Calculated properties

formula  case  method  remark  result
Ni(Me-amd)2 adsorbed on Ni/Si-terminated NiSi(111) precovered with 2.6 N(CH3)2 per nm²  1.54 nm² cell, Me-amd: N,N'-dimethylacetamidinate  optB88-vdW//rev-vdW-DF2  the same calculation in rev-vdW-DF2 missed its lab check on clean surfaces; the surface itself rearranges; a bond is so stretched that an adsorbate may be little more than its pieces; the layer rearranges into a higher form than its reference, and a lower one may exist  E_ads (negative if bound) -3.26 eV; coverage-induced change in adsorption energy from the clean surface (positive if weaker) 1.70 eV
MoO2(acac)2 adsorbed on Mo(321) precovered with 5.4 Al per nm²  1.67 nm² cell, acac: acetylacetonate  optB88-vdW//rev-vdW-DF2  the same calculation in rev-vdW-DF2 missed its lab check on clean surfaces  E_ads (negative if bound) -6.15 eV
Si2H6 adsorbed on Ru/Si-terminated CsCl-type RuSi(110) precovered with 12.3 F per nm²  0.97 nm² cell  RPBE//rev-vdW-DF2  the same calculation in rev-vdW-DF2 missed its lab check on clean surfaces; the surface itself rearranges; the layer rearranges into a lower form than its reference; an adsorbed state may be short-lived; it may split as it lands; the layer has a lower arrangement that the search missed; may include a further rebuilding of the surface  E_ads (negative if bound) 0.20 eV
AlH2(CH2CHCH2) adsorbed on the Al-terminated NiAl(100) surface  -  optB88-vdW//rev-vdW-DF2  the same calculation in rev-vdW-DF2 missed its lab check; some starts fell apart, so it may be short-lived  E_ads (negative if bound) -3.28 eV; formation energy E_f with respect to solid aluminum and gaseous CH4 and H2 0.63 eV
atomic N adsorbed on Si(111), with one F on each top Si atom  coverage 0.87 per nm²  rev-vdW-DF2//r2SCAN+rVV10  not checked against measurements; an idealized termination  adsorption energy E_ads (negative = exothermic) -4.54 eV; adsorption energy relative to ½ N2 0.61 eV
acetylacetone (enol) adsorbed on bare anatase TiO2(001)  coverage 0.78 per nm², intact  ωB97M-V//r2SCAN+rVV10  the real surface's reconstruction is left out; the surface is metastable, as it has a lower form; at best metastable, as a reacted form is lower in r2SCAN+rVV10; a bond of the surface opens  adsorption energy E_ads (negative = exothermic) -2.47 eV
Pt(111) with adsorbed Al(CH3)F2  -  optB88-vdW//rev-vdW-DF2  the same calculation in rev-vdW-DF2 missed its lab check; a bond is so stretched that an adsorbate may be little more than its pieces  E_ads (negative if bound) -1.78 eV; formation energy taking Al(s), CH4(g), HF(g) and H2(g) as the reference states -4.12 eV
Ru(acac)2(CO)2 adsorbed on Ru(10-15) precovered with 4.1 CH3 per nm²  1.69 nm² cell, acac: acetylacetonate  RPBE//rev-vdW-DF2  the same calculation in rev-vdW-DF2 missed its lab check on clean surfaces  E_ads (negative if bound) 1.52 eV
AlHF2/RuAl(110) with mixed Al/Ru termination  -  rev-vdW-DF2  this method missed its lab check  E_ads (negative if bound) -2.70 eV; formation energy E_f with respect to solid aluminum and gaseous HF and H2 -4.91 eV
ClF3 adsorbed on amorphous HfO2 with 6.7 F per nm²  coverage 0.84 per nm², intact  RPBE-D3//r2SCAN+rVV10  not checked against measurements; partly dissociated, with a bond stretched by over 18%; one small patch, and a learned potential made the glass; the surface is metastable, as it has a lower form; at best metastable, as a reacted form is lower in r2SCAN+rVV10  adsorption energy E_ads (negative = exothermic) -0.74 eV
HfI4 adsorbed on bare monoclinic ZrO2(-111)  coverage 0.75 per nm², intact  rev-vdW-DF2//r2SCAN+rVV10  not checked against measurements  adsorption energy E_ads (negative = exothermic) -3.26 eV
IrCl(CO)3 adsorbed on Ir(111) with a precoverage of 5.8 NH nm⁻²  1.03 nm² cell  optB88-vdW//rev-vdW-DF2  the same calculation in rev-vdW-DF2 missed its lab check on clean surfaces; a bond is so stretched that an adsorbate may be little more than its pieces; the layer rearranges into a higher form than its reference, and a lower one may exist  E_ads (negative if bound) -2.78 eV
Rh(100) with adsorbed CF3CHO  -  r2SCAN+rVV10//rev-vdW-DF2  the same calculation in rev-vdW-DF2 missed its lab check  E_ads (negative if bound) -1.93 eV; ΔE_form (ref. H2O(g), CH4(g), HF(g), H2(g)) 3.24 eV
CH3C(CH2)CH3 on Al/Cu-terminated η2-CuAl(001) (axis setting b < c < a)  -  rev-vdW-DF2  this method missed its lab check  E_ads (negative if bound) -1.13 eV; ΔE_form (ref. CH4(g) and H2(g)) 2.16 eV
CF4 adsorbed on GaN(0001), with OH on three in four of the top Ga atoms and H2O on the rest  coverage 0.95 per nm², intact  ωB97M-V//r2SCAN+rVV10  not checked against measurements; the slab has an unscreened polarization field; the surface is metastable, as it has a lower form  adsorption energy E_ads (negative = exothermic) -0.21 eV
SiH4 adsorbed on Si-terminated Mo3Si(110) precovered with 6.7 I per nm²  1.35 nm² cell  rev-vdW-DF2  this method missed its lab check on clean surfaces; an adsorbed state may be short-lived  E_ads (negative if bound) -0.18 eV
WCl5 on Ge(100)-(2×1) bearing an OH–H pair on every dimer in the same-side (non-alternating) arrangement along the row  coverage 0.78 per nm², intact  RPBE-D3//r2SCAN+rVV10  not checked against measurements; a bond of the surface opens  adsorption energy E_ads (negative = exothermic) -1.93 eV
WF6 adsorbed on bare TaC(100)  coverage 0.78 per nm², intact  rev-vdW-DF2  the same calculation in r2SCAN+rVV10 missed its lab check  adsorption energy E_ads (negative = exothermic) -3.01 eV
HBr adsorbed on bare Au(111)  coverage 0.86 per nm², intact  rev-vdW-DF2  the same calculation in r2SCAN+rVV10 missed its lab check; the real surface's reconstruction is left out  adsorption energy E_ads (negative = exothermic) -0.25 eV
CF2 on unpassivated, bare Ni(100)  coverage 1.04 per nm², intact  r2SCAN+rVV10  this method missed its lab check; at best metastable, as a reacted form is lower in r2SCAN+rVV10  adsorption energy E_ads (negative = exothermic) -2.87 eV
NF3 on fluorinated cubic bixbyite Y2O3(111) with F_br at 3.1 nm⁻²  coverage 0.52 per nm², intact  rev-vdW-DF2//r2SCAN+rVV10  not checked against measurements; at best metastable, as a reacted form is lower in r2SCAN+rVV10  adsorption energy E_ads (negative = exothermic) -0.33 eV
adsorbed W(CO)6 on clean In0.5Ga0.5As(110)  coverage 0.69 per nm², intact  rev-vdW-DF2//r2SCAN+rVV10  the same calculation in r2SCAN+rVV10 missed its lab check; the alloy is an ordered stand-in  adsorption energy E_ads (negative = exothermic) -0.42 eV
CO adsorbed on AlN(10-10), with one F on each top Al and one H on each top N  coverage 1.08 per nm², intact  r2SCAN+rVV10  not checked against measurements  adsorption energy E_ads (negative = exothermic) -0.26 eV
Al(C2H5)3 on the Al/Co-terminated (110) surface of CoAl at an initial CO coverage of 4.4 nm⁻²  0.91 nm² cell  rev-vdW-DF2  this method missed its lab check on clean surfaces; a bond is so stretched that an adsorbate may be little more than its pieces; a pose with a barely broken bond is lower; an adsorbed state may be short-lived; it may split as it lands  E_ads (negative if bound) -1.45 eV; coverage-induced change in adsorption energy from the clean surface (positive if weaker) 0.24 eV